Computed values

Task: estimate the HSE06 on r2SCAN geometries result for an O atom (bonded to 1 Ga and 2 Zn at 1.82 to 1.90 Å) in amorphous InGaZnO4 (cooled at 3 K/ps) (defect-free, quenched sample 2) (remark: such values missed their lab check; a learned potential made the glass).
Answer: nuclear quadrupole coupling constant C_Q of ¹⁷O 3.67 MHz